crystal, symmetry, system, functional, remark, result
ordered Sr₀.₅Ba₀.₅PbS₃, I4̄2m, -, r2SCAN, doubtful, D(E) averaged from about 0.2 eV below to about 0.2 eV above EF 0.038 states/eV per atom
1T-LiTiSe₂, -, -, revTPSS, -, D(E) averaged from about 0.2 eV below to about 0.2 eV above EF 0.575 states/eV per atom; ⟨vF⟩ 3.421 10⁵ m/s
Ni₃Sn₂Bi₂, Cm, at 6 GPa, PBE, -, D(E) averaged from about 0.2 eV below to about 0.2 eV above EF 0.461 states/eV per atom
Sr₂ZrNbO₆, P4/mmm, on the lattice of Sr2TiNbO6, r2SCAN, -, D(E) averaged from about 0.2 eV below to about 0.2 eV above EF 0.196 states/eV per atom
ThPd₂H₂, P6/mmm, -, PBEsol, -, D(E) averaged from about 0.2 eV below to about 0.2 eV above EF 0.420 states/eV per atom
tetragonal Mo2B, I4/mcm, +2% biaxial strain in the (001) plane, WC, -, D(E) averaged from about 0.2 eV below to about 0.2 eV above EF 0.777 states/eV per atom
ThGe2, I41/amd, -1.5% biaxial strain in the (001) plane, PBEsol, -, D(E) averaged from about 0.2 eV below to about 0.2 eV above EF 0.503 states/eV per atom; energy difference ΔE with respect to the unstrained lattice 3.983 meV atom⁻¹; average of the two in-plane principal stresses (tension taken as positive) -2.143 GPa
Ti₂NbGe₆, C222, -2% biaxial strain in the (010) plane, r2SCAN, -, D(E) averaged from about 0.2 eV below to about 0.2 eV above EF 0.311 states/eV per atom; average of the two in-plane principal stresses (tension taken as positive) -7.601 GPa